## Sc₃Ga₂Al₂N₇ (R3m), uniaxially strained by +1.2% along [11-20]
r2SCAN0 results
theoretical smallest direct gap: 3.491 eV

## plutonium monosulfide (PuS) (P6₃/mmc), NiAs-type input structure
HSEsol results
net moment: 2.9 μB per atom

## PbHg₄S₅ (I4/mmm), constrained to the PbCd₄S₅ lattice
PBEsol results
theoretical band gap: 0.0 eV

## PdAg5 (Cmmm)
optB88-vdW results
density of states within about 0.2 eV of the Fermi level: 0.252 states/eV per atom